Computed values

Compound & System & Functional & Remark & Result \\
\hline
Si on As's site with added H near the interface of Al2O3 on As-terminated In0.5Ga0.5As(001) & 3.8 Å deep in In0.5Ga0.5As, interface 1, top As-terminated In0.5Ga0.5As(001)/Al2O3 interface & HSE06 hybrid DFT & one site in one model; the passivant doesn't stay bonded at the defect; its depth differs with its charge & total spin moment in charge state -1 1 Bohr magnetons; largest Hirshfeld atomic magnetic moment, on As, in charge state -1 0.44 Bohr magnetons \\
•N≡Si2Ga dangling bond with an added F, near the interface of Si3N4 on polar-face Al0.25Ga0.75N & 1.1 Å into amorphous Si3N4 from interface 1 (metal-polar Al0.25Ga0.75N(0001)/Si3N4) & HSE06 hybrid DFT & one site in one model; the passivant doesn't stay bonded at the defect; the defect moves or rebonds away from this site & total spin moment in charge state -1 1 Bohr magnetons; d_min of the F atom (bond to Al, q = -1) 1.885 angstrom; atomic charge of F in the intrinsic atomic orbital basis, charge state -1 -0.49 e; largest Hirshfeld atomic magnetic moment, on N, in charge state -1 0.64 Bohr magnetons \\
Ca_i in amorphous Al3O3N & defect charge 0, energetically preferred site of each cell, arithmetic mean over cells & r2SCAN meta-GGA & a learned potential made the glass & total magnetic moment 0.0 Bohr magnetons \\
C_3≡N configuration, N substituting for the dangling-bond Si, near the SiO2/4H-SiC(11-20) interface & 0.8 Å on the 4H-SiC side of interface 2 & HSE06 hybrid DFT & one site in one model & total spin moment in charge state -2 0.00 Bohr magnetons; d_min of the N atom (bond to C, q = -2) 1.511 angstrom; atomic charge of N in the intrinsic atomic orbital basis, charge state -2 -0.60 e \\
Zn on Si's site near the interface of amorphous SiO2 on amorphous InGaZnO4 & 2.1 Å into the amorphous SiO2 from interface 2, at a site bonded to 4 O & HSE06 hybrid DFT & one site in one model & total spin moment in charge state +1 1 Bohr magnetons; d_min of the Zn atom (bond to O, q = +1) 1.848 angstrom; atomic charge of Zn in the intrinsic atomic orbital basis, charge state +1 1.55 e; largest Hirshfeld atomic magnetic moment, on O, in charge state +1 0.72 Bohr magnetons \\
interstitial-type O defect near the interface of a monoclinic ZrO2(001) layer on non-crystalline SiO2 & 3.6 Å into the monoclinic ZrO2 from interface 1, bonded to 1 O + 3 Zr at charge +2, bonded to 3 Zr at charge -2 & HSE06 hybrid DFT & one site in one model; the defect moves or rebonds away from this site & total spin moment in charge state 0 0.00 Bohr magnetons; d_min of the O atom (bond to Zr, q = 0) 2.065 angstrom; atomic charge of O in the intrinsic atomic orbital basis, charge state 0 -0.79 e \\
oxygen vacancy near the a-La2O3/a-HfO2 interface & 3.5 Å deep in the a-La2O3 layer measured from interface 1, bonded to 4 La & HSE06 hybrid DFT & one site in one model; the defect moves or rebonds away from this site & total spin moment in charge state +2 0.00 Bohr magnetons; R_min(La-La) across the vacancy (charge +2) 3.47 angstrom \\
interstitial H near the GeO2/Ge(110) interface & amorphous GeO2 layer, 5.6 Å away from interface 2, bonded to 1 oxygen atom(s) when the charge is +1 and 1 when it is -1 & HSE06 hybrid DFT & one site in one model; its rebonding leaves an atom further out short of a bond; the H stays a proton, with its electrons on the stack's own atoms & total spin moment in charge state 0 1 Bohr magnetons; d_min of the H atom (bond to O, q = 0) 0.970 angstrom; atomic charge of H in the intrinsic atomic orbital basis, charge state 0 0.39 e; largest Hirshfeld atomic magnetic moment, on Ge, in charge state 0 0.46 Bohr magnetons \\
near-interface Ge vacancy in SiO2/Si0.75Ge0.25(110) (Si0.75Ge0.25 pseudomorphic to Si) & Si0.75Ge0.25 side of interface 1, depth 2.8 Å, 4 Si first neighbours & HSE06 hybrid DFT & one site in one model & total spin moment in charge state -1 1 Bohr magnetons; R_min(Si-Si) across the vacancy (charge -1) 2.74 angstrom; largest Hirshfeld atomic magnetic moment, on Si, in charge state -1 0.44 Bohr magnetons \\
Al vacancy near the interface of pseudomorphic Al0.5Ga0.5N on GaN(0001) & 1.0 Å into the Al0.5Ga0.5N from interface 2, the N-face (000-1) of GaN against Al0.5Ga0.5N, site bonded to 4 N & HSE06 hybrid DFT & one site in one model & total spin moment in charge state -3 0.00 Bohr magnetons; R_min(N-N) across the vacancy (charge -3) 3.54 angstrom \\
a Ga vacancy near the interface of Al2SiO5 on GaN(0001) & 3.5 Å into the GaN from interface 1, the Ga face, (0001), of GaN against Al2SiO5, at a site bonded to 4 N & HSE06 hybrid DFT & one site in one model & total spin moment in charge state -2 1 Bohr magnetons; R_min(N-N) across the vacancy (charge -2) 3.46 angstrom; largest Hirshfeld atomic magnetic moment, on N, in charge state -2 0.75 Bohr magnetons \\
O vacancy with Mg in place of Hf beside it near the interface of amorphous HfO2 on amorphous SiO2 & depth in a-HfO2 = 1.2 Å, relative to interface 1 & HSE06 hybrid DFT & one site in one model & total spin moment in charge state 0 0.00 Bohr magnetons \\
near-interfacial O_i defect in a heterostructure of a-Al2O3 on bixbyite In2O3(001) & a-Al2O3 side, 0.4 Å from interface 2, nearest neighbors 2 Al and 1 In (q = +2), 4 Al (q = -2) & HSE06 hybrid DFT & one site in one model; the defect moves or rebonds away from this site; its depth differs with its charge & total spin moment in charge state +1 1 Bohr magnetons; d_min of the O atom (bond to Al, q = +1) 1.831 angstrom; atomic charge of O in the intrinsic atomic orbital basis, charge state +1 -0.84 e; largest Hirshfeld atomic magnetic moment, on O, in charge state +1 0.49 Bohr magnetons \\
complex of one oxygen vacancy and 2 fluorine atoms near the interface of orthorhombic-phase Hf0.5Zr0.5O2(100) on amorphous Al2O3 & depth in a-Al2O3 = 0.0 Å, relative to interface 1 & HSE06 hybrid DFT & one site in one model & total spin moment in charge state +1 1 Bohr magnetons; largest Hirshfeld atomic magnetic moment, on O, in charge state +1 0.48 Bohr magnetons \\
O-vacancy defect close to the Al2O3 (amorphous)/SnO(001) heterointerface & 3.8 Å deep in the a-Al2O3 layer measured from interface 2, bonded to 3 Al & HSE06+D3(BJ) & one site in one model & total spin moment in charge state +2 0.00 Bohr magnetons; R_min(Al-Al) across the vacancy (charge +2) 2.97 angstrom \\
one C atom on free-standing graphene with a divacancy rebuilt as three pentagons and three heptagons & atom at the site where it lands & rev-vdW-DF2 on r2SCAN+rVV10 geometries & bonds of the sheet break open; the spin state depends on the k-mesh & total spin magnetic moment 0.82 Bohr magnetons \\
an O vacancy with added 2 H near the interface of amorphous ZrO2 on amorphous Al2O3 & 0.1 Å into the amorphous Al2O3 from interface 1 & HSE06 hybrid DFT & one site in one model; the passivant doesn't stay bonded at the defect; the defect moves or rebonds away from this site; its depth differs with its charge & total spin moment in charge state +3 1 Bohr magnetons; largest Hirshfeld atomic magnetic moment, on Zr, in charge state +3 0.33 Bohr magnetons \\
V_Si near the interface of ZrO2-capped SiO2 on Si(001) & site coordinated to 4 Si in the Si layer, 1.7 Å below its upper (001) interface with SiO2 (interface 1) & HSE06 hybrid DFT & one site in one model & total spin moment in charge state 0 0.00 Bohr magnetons; R_min(Si-Si) across the vacancy (charge 0) 3.09 angstrom \\
Ti on In's site near the interface of amorphous HfO2 on amorphous In3GaZn2O8 & 0.9 Å into the amorphous In3GaZn2O8 from interface 2, at a site bonded to 6 O & HSE06 hybrid DFT & one site in one model & total spin moment in charge state 0 1 Bohr magnetons; d_min of the Ti atom (bond to O, q = 0) 1.921 angstrom; atomic charge of Ti in the intrinsic atomic orbital basis, charge state 0 1.44 e; largest Hirshfeld atomic magnetic moment, on Ti, in charge state 0 0.90 Bohr magnetons \\
near-interface Ga vacancy, HfO2 on (110) GaAs & depth 1.1 Å into GaAs from interface 2 (bottom GaAs(110)/HfO2 interface), bonded to 3 As and 1 O & HSE06 hybrid DFT & one site in one model; the defect moves or rebonds away from this site & total spin moment in charge state +1 0.00 Bohr magnetons; R_min(As-As) across the vacancy (charge +1) 2.61 angstrom \\
Ga-on-Si substitution near the SiO2/polar GaN interfaces & N-face (000-1) GaN/a-SiO2 interface 2, site 3.8 Å into the SiO2, bonded to 4 O & HSE06 hybrid DFT & one site in one model & total spin moment in charge state -1 0.00 Bohr magnetons; d_min of the Ga atom (bond to O, q = -1) 1.770 angstrom; atomic charge of Ga in the intrinsic atomic orbital basis, charge state -1 1.24 e \\
V_Ga near the interface of pseudomorphic Al0.25Ga0.75N on GaN(0001) & 3.6 Å into GaN from interface 1, Ga-polarity (0001) face of GaN touching Al0.25Ga0.75N, 4 bonds to N & HSE06 hybrid DFT & one site in one model; the defect moves or rebonds away from this site & total spin moment in charge state +4 1 Bohr magnetons; R_min(N-N) across the vacancy (charge +4) 1.43 angstrom; largest Hirshfeld atomic magnetic moment, on N, in charge state +4 0.41 Bohr magnetons \\
Mg_Hf point defect close to the interface of amorphous HfO2 on amorphous InGaZn4O7 & 0.7 Å deep in the a-HfO2 layer measured from interface 1, bonded to 5 O & HSE06 hybrid DFT & one site in one model & total spin moment in charge state +1 1 Bohr magnetons; d_min of the Mg atom (bond to O, q = +1) 1.943 angstrom; atomic charge of Mg in the intrinsic atomic orbital basis, charge state +1 1.62 e; largest Hirshfeld atomic magnetic moment, on O, in charge state +1 0.59 Bohr magnetons \\
adjacent Nb_W–F_Se complex in free-standing monolayer 2H-WSe2 & - & HSE06 hybrid DFT & such sites, shapes and spins missed their lab check & net magnetic moment from spin at q = 0 0.0 Bohr magnetons; shortest Nb–F bond length, charge state 0 2.25 angstrom; atomic charge of Nb by Bader partitioning, total charge 0 1.54 e; shortest F–W bond length, charge state 0 2.20 angstrom; atomic charge of F by Bader partitioning, total charge 0 -0.76 e; net magnetic moment from spin at q = -1 1 Bohr magnetons \\